First-principles data

Nb5Fe (P4/mmm), +1.6% biaxial strain in the (001) plane
functional: r2SCAN
cell volume per atom: 17.2 Å³/atom

LuIr<sub>3</sub>B<sub>2</sub> (No. 191)
functional: optB88-vdW
heat of formation: -0.63 eV per atom

ordered KLiSe<sub>0.5</sub>Te<sub>0.5</sub> (No. 99), +1.2% axial strain in the [110] direction
functional: r2SCAN+D3(BJ)
cell volume per atom: 26.5 Å³/atom

TaTi<sub>2</sub>W<sub>3</sub>C<sub>3</sub> (No. 156)
functional: rSCAN
D(E) averaged from about 0.2 eV below to about 0.2 eV above E<sub>F</sub>: 0.413 states/eV per atom

Ga4BAs3Sb2 (R3m)
functional: HSE06
remark: doubtful: it includes the strain energy of another functional's geometry
heat of formation: -0.09 eV per atom

BiSb<sub>3</sub>S<sub>2</sub>Te<sub>4</sub> (No. 160)
functional: r2SCAN+D3(BJ)
calculated smallest direct gap: 0.670 eV

ZrS<sub>3</sub> (No. 11), (001) biaxial strain, ε = -1.2%
functional: rev-vdW-DF2
cell volume per atom: 20.4 Å³/atom

ZrTaW<sub>2</sub>Ge<sub>2</sub> (No. 99)
functional: r2SCAN
remark: without LO-TO splitting
ω<sub>max</sub>(Γ): 264 cm^-1

spinel CdIn<sub>2</sub>O<sub>4</sub>, +1% axial strain in the [001] direction
functional: PBE0
calculated band gap: 3.22 eV

ordered In<sub>0.5</sub>Al<sub>0.5</sub>N (No. 160)
functional: PBEsol
cell volume per atom: 12.9 Å³/atom

KBrCl<sub>2</sub> (No. 166)
functional: PBEsol
static dielectric constant: 6.0

HfV2WN4 (Pmm2), on the lattice of HfNb2WN4
functional: r2SCAN
calculated band gap: 0.00 eV

IrAl<sub>3</sub> (No. 13), fixed AgAl<sub>3</sub> cell
functional: HISS
remark: doubtful: differences from other cells or methods may come from unequal k-meshes, smearings or other settings
D(E) averaged from about 0.2 eV below to about 0.2 eV above E<sub>F</sub>: 0.307 states/eV per atom

Ti<sub>4</sub>Si<sub>2</sub>CN (No. 164)
functional: PET-OMat-S (machine-learned potential)
cell volume per atom: 12.7 Å³/atom

Sc<sub>3</sub>In<sub>2</sub>GaN<sub>6</sub> (No. 164)
functional: PBEsol
lowest Γ-point phonon frequency excluding acoustic modes (imaginary reported as negative): 69.90 cm^-1
average high-frequency dielectric constant: 9.111
isotropic average of the lattice thermal conductivity tensor at room temperature: 6.551 W/m-K
lattice thermal conductivity perpendicular to the c axis at room temperature: 7.539 W/m-K
lattice thermal conductivity κ<sub>L</sub> along c at room temperature: 4.574 W/m-K
mean phonon thermal conductivity κ<sub>ph</sub> at room temperature, excluding phonon-isotope scattering: 6.563 W/m-K

C<sub>2</sub>Si<sub>3</sub> (No. 160)
functional: PBEsol
D(E) averaged from about 0.2 eV below to about 0.2 eV above E<sub>F</sub>: 0.169 states/eV per atom

ordered Sc<sub>0.6</sub>Al<sub>0.4</sub>N (No. 139)
functional: LDA
cell volume per atom: 9.9 Å³/atom

Hf<sub>2</sub>ZnAl<sub>3</sub> (No. 166)
functional: LDA
remark: doubtful: it includes the strain energy of another functional's geometry
heat of formation: -0.45 eV per atom

HfV<sub>2</sub>C (No. 65), fixed HfTi<sub>2</sub>C cell
functional: HSE06
calculated band gap: 0.00 eV

La4Al3PtGe4 (C2)
functional: HSE06
D(E) averaged from about 0.4 eV below to about 0.4 eV above E<sub>F</sub>: 0.351 states/eV per atom
energy of mixing ΔE<sub>mix</sub> (reference states: LaAlGe and LaPtGe, both in space group I41md): 2.024 meV atom⁻¹

MgVO<sub>3</sub> (No. 63), -2% axial strain in the [001] direction
functional: HSE06
net spin moment: 0.20 Bohr magnetons per atom

PSeCl (P3m1), on the lattice of AsSeCl
functional: PET-OMat-S+D3(BJ) (machine-learned potential)
lowest Γ-point phonon frequency excluding acoustic modes (imaginary reported as negative): 49.82 cm^-1

ordered Cd<sub>0.8</sub>Zn<sub>0.2</sub>S<sub>0.8</sub>Te<sub>0.2</sub> (No. 44)
functional: HSE06
cell volume per atom: 26.0 Å³/atom

MgRuAs (No. 189)
functional: TM
D(E) averaged from about 0.2 eV below to about 0.2 eV above E<sub>F</sub>: 0.350 states/eV per atom

rhombohedral Al<sub>4</sub>C<sub>3</sub>, (10-10) biaxial strain, ε = -2%
functional: r2SCAN
a: 3.344 angstrom
cell length c: 24.43 angstrom
ρ<sub>calc</sub>: 3.079 g/cm^3
mean distance to the closest neighbouring atom: 1.935 angstrom
shortest bond length from Al to its first coordination sphere: 1.885 angstrom
longest Al bond length in the first coordination shell: 2.190 angstrom
measured: unstrained Al4C3 (D7_1, R-3m): a = 3.329, c = 24.933 Å; unstrained Al4C3 (hexagonal, R-3m): density = 2.95 g/cm³ (298 K)

LuInSi2O7 (C2)
functional: PBEsol
cell volume per atom: 12.3 Å³/atom

AgAuCuZn (Pmmm)
functional: rev-vdW-DF2
D(E) averaged from about 0.2 eV below to about 0.2 eV above E<sub>F</sub>: 0.290 states/eV per atom
average Fermi velocity: 10.25 10⁵ m/s

IrPt<sub>2</sub> (No. 164)
functional: r2SCAN
basal-plane ρλ: 4.467 10⁻¹⁶ Ω m²
bulk resistivity × MFP, c direction: 4.463 10⁻¹⁶ Ω m²

V4Cr2N3 (C2), on the lattice of Nb2V4N3
functional: PBEsol+DMFT
highest long-lived on-site d-electron moment in the paramagnetic (PM) phase: 1.106 μB
maximum equal-time d-shell moment: 2.382 μB
QP mass enhancement: 1.792

MoIr<sub>2</sub>Si<sub>2</sub> (No. 164)
functional: PBEsol+DMFT
highest long-lived on-site d-electron moment in the paramagnetic (PM) phase: 0.559 μB
maximum equal-time d-shell moment: 1.842 μB
QP mass enhancement: 1.298

In<sub>2</sub>AlNP<sub>2</sub> (No. 119), fixed In<sub>2</sub>AlNAs<sub>2</sub> cell
functional: PBEsol
calculated band gap: 0.00 eV

Rb<sub>2</sub>BaSnI<sub>6</sub> (No. 146)
functional: PBEsol
heat of formation: -1.45 eV per atom